| crystal | symmetry | system | method | result |
|---|---|---|---|---|
| YTiNi | Pnma | - | r2SCAN+rVV10 | volume per atom 18.8 Å³/atom |
| Fe5Sn | P4/mmm | - | r2SCAN+rVV10 | calculated E_gap 0.00 eV |
| La3Au2 | I4/mmm | - | HISS | calculated E_gap 0.00 eV |
| monoclinic Pt₃Si | - | +1.5% equibiaxial strain in (001) | CHGNet 0.3.0 (machine-learned potential) | volume per atom 15.3 Å³/atom |
| Y₃NiZn₂Al₃ | P6̄2m | +2% strain along [0001], no Poisson relaxation | DFT-HSE06 | calculated E_gap 0.00 eV |
| SrVS₃ | Pm3̄m | keeping the SrSiS₃ lattice | PBEsol+SOC | net magnetic moment μ 0.03 μB per atom |
| Cu₂MnGa | Fm3̄m | - | r2SCAN-L | net magnetic moment μ 0.93 μB per atom |
| Ce₃LuTe₂SeS | Pm | - | MACE-MPA-0 (machine-learned potential) | lowest optical phonon frequency at Γ (imaginary shown as negative) 56.96 cm^-1 |
| MoPt3Si5 | P3m1 | - | DFT (LDA) | electronic DOS in a window of about ±0.2 eV centered on the Fermi energy 0.493 states/eV per atom |
| AgCoS2 | P63/mmc | - | MACE-MPA-0 (machine-learned potential) | volume per atom 17.4 Å³/atom |
| Li4MgP2 | R-3m | - | DFT-PBEsol | heat of formation -0.55 eV per atom |
| C₄H₆N₄O₃Se₂ | P1̄ | biaxially strained by -2.4% in the (100) plane, cell otherwise fixed | HISS | average electron effective mass 2.49 m_e |
| InAg₂Sb | P4/mmm | - | DFT-HSE06 | calculated E_gap 0.00 eV |
| MnRhTe | F4̄3m | - | DFT-PBEsol | length of lattice vector a 6.060 Å; mass density 8.520 g cm⁻³; avg. NN distance rNN 2.624 Å |
| HfZrO₄ (hafnium zirconate) | P4̄m2 | +2.4% equibiaxial strain in (001) | HSE06@PBE | calculated lowest direct bandgap 5.894 eV |
| beta-NaC₂N₃ | - | keeping the AgC₂N₃ lattice | LC-ωPBE | calculated E_gap 10.98 eV |